First-principles data

the reaction CH3CH(CH3)OH* → CH3CH(CH2)OH* + H* on Ru(0001) precovered with 2.9 tmm per nm², 1.02 nm² cell, tmm: trimethylenemethane
functional: RPBE//rev-vdW-DF2
transition-state energy relative to the gas-phase reactant: 2.86 eV

tetragonal GeO2, O vacancy defect complexed with an As substitutional on Ge, charge 0, spin 1/2, about Cs symmetry, nucleus: O with 2 Ge at 1.82 to 1.86 Å and 1 As at 1.99 Å, 4.59 Å from the atom with the most spin
functional: r2SCAN on HSE06 geometries
remark: this charge is never the stable one; in a test radical the isotropic part was over 25% off the all-electron value
¹⁷O isotropic hyperfine coupling constant: -39.2 MHz
electron–nuclear dipolar coupling constant T for ¹⁷O (A∥ = A_iso + 2T): -7.26 MHz

a single Co adatom on Ta(110) with Mo in a quarter of its top layer
functional: transition-state theory on RPBE with r2SCAN+rVV10's prefactor
remark: not checked against measurements; functionals disagree on its spin; the added element's arrangement is assumed
adatom hop rate per path along the easy diffusion direction at 25 °C: 57 s⁻¹
adatom hop rate per path along the easy diffusion direction at 100 °C: 8000 s⁻¹
adatom hop rate per path along the easy diffusion direction at 250 °C: 2.3e+06 s⁻¹
adatom hop rate per path along the easy diffusion direction at 400 °C: 5.1e+07 s⁻¹

tetragonal rutile SnO2, Ga substitutional on Sn complexed with a F substitutional on O, charge +1, spin 1/2, about Cs symmetry, nucleus: Ga with 5 O at 1.89 to 2.18 Å, part of the defect, 2.18 Å from the atom with the most spin
functional: hybrid DFT (HSE06)
nuclear quadrupole coupling constant (NQCC) of gallium-69: 33.4 MHz
asymmetry parameter of the electric-field-gradient (EFG) tensor: 0.16
spin density integrated over the atom's Voronoi cell: -0.007 electrons
atomic s spin population ρs (PAW sphere): -0.002 electrons
l = 1 component of the spin population in the atom's PAW sphere: -0.004 electrons
d-orbital spin population in the atom's PAW sphere: -0.002 electrons

amorphous Ga-Zn oxide (Ga:Zn = 1:1), O atom (bonded to 2 Ga and 1 Zn at 1.83 to 1.98 Å), defect-free, quenched sample 4
functional: r2SCAN with semicore states
remark: such values missed their lab check; a learned potential made the glass
¹⁷O quadrupole coupling constant (C_Q): 4.35 MHz

amorphous In-Ga oxide (In:Ga = 3:1), O atom (of a hydroxyl; neighbours Ga at 1.94 Å (which has 4 O), In at 2.29 Å (5 O), In at 2.35 Å (6 O); H at 0.978 Å; 0.98 Å from the defect) at interstitial H (charge +1; as a hydroxyl; nearest metals Ga at 2.4 Å, In at 2.6 Å, In at 2.7 Å, In at 3.4 Å and In at 3.6 Å)
functional: HSE06 on r2SCAN geometries
remark: such values missed their lab check; a learned potential made the glass
¹⁷O quadrupole coupling constant (C_Q): -5.99 MHz
EFG tensor asymmetry: 0.65

α-cristobalite SiO2(101) at a hydroxyl coverage of 4.9 nm⁻² (one OH per silanol Si), reaction O-TaCl4* + H2 → O-TaHCl3* + HCl (co-reactant's ligand exchange; following O-H* + TaCl5 → O-TaCl4* + HCl; the grafted Ta is bonded to one O and one OH of the surface), lateral cell size 1.63 nm²
functional: transition-state theory on RPBE//r2SCAN+rVV10
remark: r2SCAN+rVV10 missed its lab check on barriers
log_10 r for barrier crossing from the gas phase (r in s⁻¹ per unoccupied site, p = 1 Torr, T = 100 °C): -11.0
log_10 r for barrier crossing from the gas phase (r in s⁻¹ per unoccupied site, p = 1 Torr, T = 200 °C): -7.7
log_10 r for barrier crossing from the gas phase (r in s⁻¹ per unoccupied site, p = 1 Torr, T = 300 °C): -5.5
log_10 r for barrier crossing from the gas phase (r in s⁻¹ per unoccupied site, p = 1 Torr, T = 400 °C): -4.0

a 2-atom Mg cluster on bare TiC(100), lowest form found, unreacted with the surface
functional: RPBE
remark: the same calculation in r2SCAN+rVV10 missed its lab check
binding energy per atom relative to isolated adatoms (positive = bound): 0.32 eV
energy to remove one atom from the cluster as an isolated adatom: 0.64 eV
formation energy per metal atom (reference: bulk metal): 0.55 eV
energy released per atom on forming the adsorbed cluster from free gas-phase atoms (positive if exothermic): 0.78 eV

antiferrodistortive SrTiO3, Mo substitutional on Ti, charge 0, spin 1, about C4h symmetry, nucleus: Ti with 6 O at 1.93 to 2.00 Å, 3.93 Å from the atom with the most spin, mean of 4 alike
functional: PBEsol on HSE06 geometries
remark: not checked against measurements; some of the distortion may be the host's own
⁴⁷Ti quadrupolar coupling constant: 3.01 MHz

2H-WSe2 (P63/mmc) with C on 2.08% of the Se sites (6.7×10²⁰ cm⁻³), bulk layered crystal, periodic array of neutral dopants, at the undoped r2SCAN+rVV10 lattice, no spin-orbit coupling
functional: TASK on r2SCAN+rVV10 geometries
remark: not checked against measurements
EC(doped) − EC(undoped) with the host cores aligned: 0.077 eV
spectral weight retained by the conduction band edge: 89 %
C contribution to the conduction band minimum: 0.2 %

clean (110) InP, reaction PH2C(CH3)3(g) → PHC(CH3)3* + H* (dissociative adsorption; PHC(CH3)3 goes to the In atom and H to the P atom) at two top atoms that face each other across a trough (bare In and bare P), lateral cell size 1.47 nm²
functional: HSE06-D3(BJ)//r2SCAN+rVV10
remark: r2SCAN+rVV10 missed its lab check on barriers
activation energy from the adsorbed state: 0.69 eV
barrier height measured from the separated reactants: -0.65 eV
reverse barrier: 0.13 eV

GaN(10-10) with 1 ML NH2 atop surface Ga and 1 ML H atop surface N (one per site), band of the bend of NH bonded to three Ga (the lower in wavenumber of 2 such; one mode per cell) at the reacting site before the step N-H* + HfCl4 → N-HfCl3* + HCl, A_cell = 1.0 nm²
functional: DFT (PBEsol)
remark: not checked against measurements; rough, from few k-points
IR intensity per cell summed over both in-plane directions: 250 km/mol

gaseous CF3OCHF2, name: difluoromethyl trifluoromethyl ether
functional: binary-encounter-Bethe (BEB) theory on G0W0 levels//ωB97X-D3(BJ)
remark: not checked against measurements
electron ionization (EI) cross-section peak energy: 118 eV

amorphous indium gallium oxide with an atomic In:Ga ratio of 2:1, O atom (bonded to 4 In; 3.20 Å from the defect) at interstitial H (charge -1; as a hydroxyl; nearest metals In at 2.5 Å, In at 2.7 Å, In at 2.7 Å, In at 2.7 Å and In at 2.8 Å)
functional: LAK on r2SCAN geometries
remark: such values missed their lab check; a learned potential made the glass; metals trap two of the electrons, and in HSE06 such forms are almost never as stable as charge +1; includes a lasting rearrangement of the glass
¹⁷O quadrupole coupling constant (C_Q): -3.47 MHz

gaseous SiOClBr, name: bromochlorooxosilicon
functional: G0W0@ωB97X-D3(BJ)//ωB97X-D3(BJ)
remark: not checked against measurements
ionisation energy of occupied level 10, counted from the highest, degenerate levels grouped: 25.7 eV
ionisation energy of occupied level 11, counted from the highest, degenerate levels grouped: 26.9 eV
ionisation energy of occupied level 12, counted from the highest, degenerate levels grouped: 29.1 eV

hexafluoroacetylacetone (enol) adsorbed on Si(110), with one H on each top Si atom, adsorbed without dissociation, 0.80/nm²
functional: r2SCAN+rVV10
remark: not checked against measurements; at best metastable, as a reacted form is lower in r2SCAN+rVV10
ΔE_ads (negative means binding): -0.46 eV

fifth transition state in the aqueous cleavage of the Ge-N bond of GeF3-NHGe(OH)3 (a cluster model of the oxidised surface of a nitride of Ge) by OH⁻, 3 further explicit waters, etchant at 1 mol/L, associative path; at this point: Ge-N breaks
functional: B3LYP-D4/C-PCM
r(Ge–N_leaving): 3.081 angstrom
magnitude of the imaginary frequency ν‡: 59 cm^-1

bare Pt(111) surface, Si atom (in Cl2Si; bonded to 2 Cl, and to 2 Pt of the surface) of reacted SiH2Cl2 (split into Cl2Si (on Pt) and 2 × H (on Pt)), coverage 0.94 × 10¹⁴ cm⁻²
functional: r2SCAN ΔSCF on r2SCAN+rVV10 geometries
remark: not checked against measurements; other products may be lower
work-function-corrected Si 2p3/2 BE shift (adsorbate-free surface Φ added) relative to Si coordinated by 2 H and 2 Cl in gas-phase SiH2Cl2: -2.26 eV
Si 2p3/2 initial-state CLS (vs. Si bonded to 2 H and 2 Cl in gas-phase SiH2Cl2, adsorbate-free surface work function added): 1.03 eV
final-state (screening) part of the Si 2p3/2 shift (relative to Si bonded to 2 H and 2 Cl in gaseous SiH2Cl2, after adding the adsorbate-free surface's work function): -3.29 eV

monoclinic HfO2, Cu interstitial complexed with a Zr substitutional on Hf, in the q = +3 charge state
functional: DFT (r2SCAN)
Bader charge on a single O atom at 0.9 Å from the defect centre: -1.17 e
Bader charge on a single O atom at 2.1 Å from the defect centre: -1.35 e
Bader charge on a single O atom at 2.2 Å from the defect centre: -1.16 e
Bader charge on a single O atom at 2.3 Å from the defect centre: -1.29 e
Bader charge on a single Hf atom at 2.4 Å from the defect centre: 2.61 e
Bader charge on a single O atom at 2.4 Å from the defect centre: -1.36 e

an O vacancy near the interface of Al2SiO5 on GaN(0001), 2.5 Å into the amorphous Al2SiO5 from interface 2, the N face, (000-1), of GaN against Al2SiO5, at a site bonded to 1 Al + 1 Si
functional: DFT (r2SCAN)
remark: one site in one model; a nearby site is lower; a lower state of another sort isn't counted; not converged with the cell's size; a lower structure may be missing; the same calculation in HSE06 missed its lab check
defect transition level (+2/0) above EV of GaN: 1.63 eV

La2O3 [#164], A-type, tensile strain applied along [2-1-10], all other stresses kept at zero
functional: DFT (r2SCAN)
σ_true at 1% tensile strain: 0.86 GPa
σ_true at 2.5% tensile strain: 2.16 GPa
σ_true at 5% tensile strain: 4.18 GPa

bare W(110) surface, surface W atom (bonded to H and 10 W, and to C of the adsorbate; level with the adsorbate-free surface's top heavy atom) beside intact adsorbed Pt(MeCp)Me3, coverage 0.88 × 10¹⁴ cm⁻²
functional: PBEsol ΔSCF on r2SCAN+rVV10 geometries
remark: its lab check passed, but had no case like this; partly dissociated, with a bond stretched by over 18%; at best metastable, as a reacted form is lower
W 4f7/2 binding energy (referenced to the Fermi level, calibrated to one measured line): 31.18 eV
W 4f7/2 chemical shift referenced to the substrate's own W 4f7/2 line: -0.21 eV

bare Ir(111), ordered monolayer of the carboxylic acid C11H5F17O2 (R-COOH → RCOO* + ½ H2, R = 1H,1H,2H,2H-perfluorodecyl), 2.24 molecules per nm², 1 per cell
functional: optB88-vdW on rev-vdW-DF2 geometries
remark: not checked against measurements; a thicker slab probably binds a little more strongly
per-molecule reaction energy ΔEr (from the uncoated surface and gaseous reactant, ΔEr < 0 favorable): -1.73 eV

Si(001) with an overlayer of Al2O3, Al atom (bonded to 5 O at 1.75 to 1.98 Å; 2.5 Å from the defect's centre; 2.0 Å into the amorphous Al2O3 from the interface) at an O vacancy with added 2 H (charge +2; 1.0 Å into the amorphous Al2O3 from the interface) in a stack
functional: PBEsol ΔSCF on HSE06 geometries
remark: atoms' shifts narrowly missed their lab check; one small model of the interface; includes a wider rearrangement of the stack; the passivant doesn't stay bonded at the defect; the frozen core made Al's shifts 12% off in test molecules
defect-induced shift in the Al 2p binding energy of the same atom: 0.29 eV
Al 2p ΔBE, initial-state part (with defect minus without, same atom): 0.40 eV
final-state relaxation contribution to the Al 2p BE shift vs. the same atom with no defect: -0.11 eV

amorphous In-Ga-Zn oxide (In:Ga:Zn = 2:2:1), Zn atom (bonded to 4 O; 2.98 Å from the defect) at interstitial H (charge +1; as a hydroxyl; nearest metals In at 2.7 Å, Zn at 2.9 Å, In at 3.0 Å, Zn at 3.0 Å and In at 3.0 Å)
functional: HSE06 on r2SCAN geometries
remark: such values missed their lab check; a learned potential made the glass; includes a lasting rearrangement of the glass; the sign means little, as η is near 1
nuclear quadrupole coupling constant C_Q of ⁶⁷Zn: -24.7 MHz

amorphous gallium zinc oxide with an atomic Ga:Zn ratio of 1:5, O atom (bonded to 1 Ga and 3 Zn; 3.32 Å from the defect) at an O vacancy (charge 0; the missing O was bonded to 4 Zn; nearest metals Zn at 1.6 Å, Zn at 1.7 Å, Zn at 1.7 Å, Zn at 2.0 Å and Zn at 3.1 Å)
functional: HSE06 on r2SCAN geometries
remark: such values missed their lab check; a learned potential made the glass
¹⁷O quadrupole coupling constant (C_Q): 3.37 MHz

O vacancy with added N near the amorphous HfO2/amorphous SiO2 interface, depth in a-HfO2 = 2.7 Å, relative to interface 1
functional: HISS
remark: one site in one model; includes a wider rearrangement of the stack; a lower structure may be missing; the passivant doesn't stay bonded at the defect; not checked against measurements
binding energy Eb referenced to an isolated N atom, positive for a bound state, for the Fermi level at the valence band maximum of amorphous HfO2: 6.63 eV

amorphous 1:2:1 indium-gallium-zinc oxide, O atom (bonded to 2 In and 2 Ga; 3.42 Å from the defect) at an O vacancy (charge +2; the missing O was bonded to 1 In, 1 Ga and 2 Zn; nearest metals Ga at 2.5 Å, In at 2.6 Å, Zn at 2.6 Å, Zn at 3.4 Å and Ga at 3.5 Å)
functional: DFT (r2SCAN)
remark: not checked against measurements; a learned potential made the glass; without the cell's charged background, about 0.2 eV higher per unit of positive charge; with the core hole its sign may differ
initial-state O 1s core-level shift (CLS) from the mean O binding energy in the defect-free film: 0.15 eV
ΔEB(O 1s, initial state) with respect to the same site in the defect-free cell: -0.04 eV

amorphous indium zinc oxide with an atomic In:Zn ratio of 1:1, Zn atom (bonded to 5 O; 3.51 Å from the defect) at interstitial H (charge -1; as a hydroxyl; nearest metals Zn at 2.5 Å, Zn at 2.7 Å, In at 2.8 Å, In at 2.8 Å and In at 3.0 Å)
functional: LAK on r2SCAN geometries
remark: such values missed their lab check; a learned potential made the glass; it may ionize in a larger cell; metals trap two of the electrons, and in HSE06 such forms are almost never as stable as charge +1
nuclear quadrupole coupling constant C_Q of ⁶⁷Zn: 22.3 MHz

hydrogenated amorphous silicon-carbon alloy (a-SiC:H) with 42 at.% H (model composition Si40C44H60), reaction Si-C + HBr → Si-Br + H-C of one molecule with one Si-C bond, one bond, 1.88 Å, low-TS site, attacked Si: 3 C, 1 Si, leaving C: 2 H, 2 Si, at 111°, 111° and 112° to the bond
functional: transition-state theory on r2SCAN+rVV10
remark: not checked against measurements; the glass is a bond-switching model; no tunnelling or back reaction
log10 of the pre-exponential factor in s⁻¹ at 25 °C, including the zero-point contribution: 13.4
common logarithm of the rate constant in s⁻¹ at T = 400 °C, given a molecule neighboring the bond: 6.9
lg r at 400 °C (reaction frequency r per bond in s⁻¹, gas uptake equilibrated at 1 bar): 1.5
log10 of the pre-exponential factor in s⁻¹ at 400 °C, including the zero-point contribution: 13.1
common logarithm of the rate constant in s⁻¹ at T = 900 °C, given a molecule neighboring the bond: 9.4
lg r at 900 °C (reaction frequency r per bond in s⁻¹, gas uptake equilibrated at 1 bar): 3.4

5-atom Al cluster on bare CoSi2(111), ending in a Si-Co-Si trilayer, adsorbed without reacting with the surface
functional: r2SCAN+rVV10
remark: this method missed its lab check; the flat form isn't level
heaped or upright minus flat-lying energy difference: 1.30 eV

reaction Rh(MeCp)(chd)* → Rh(MeCp)* + chd* on Rh(111) precovered with 10.2 H per nm², 1.57 nm² cell, chd: 1,3-cyclohexadiene
functional: harmonic transition-state theory on optB88-vdW//rev-vdW-DF2
remark: the same calculation in rev-vdW-DF2 missed its lab check on clean surfaces' barriers; the saddle is mainly another motion than the bond's breaking; may be too fast, as any rise to the separated fragments isn't counted
200 °C forward rate constant, log10(k/s⁻¹): -0.8
300 °C forward rate constant, log10(k/s⁻¹): 1.6
400 °C forward rate constant, log10(k/s⁻¹): 3.2